Computed values

At the r²SCAN level, SnSiTe₃ (space group P2₁/c, No. 14) shows a bulk elastic modulus of 11 GPa.
According to r2SCAN+U, Pb₂Mn₂CrO₉ (space group P-1, No. 2) has a bulk elastic modulus of 68 GPa.
At the r²SCAN level, TmY₁₅O₂₄ (space group C2, No. 5) shows a bulk elastic modulus of 150 GPa.
At the r2SCAN+U level, CaCrP2O7 (space group P-1) shows a bulk elastic modulus of 67 GPa.
At the r²SCAN level, PdAu2Ga3 (space group Pmc21) shows a bulk elastic modulus of 118 GPa.
According to r²SCAN, Sc₁₁Ge₁₀ (space group I4/mmm, No. 139) has a bulk elastic modulus of 92 GPa.
At the r²SCAN level, Ag2In2GeS6 (space group Cc) shows a bulk elastic modulus of 37 GPa.
According to GGA-PBEsol, Ba₆Bi₃O (space group Cmc2₁, No. 36) has a bulk elastic modulus of 22 GPa.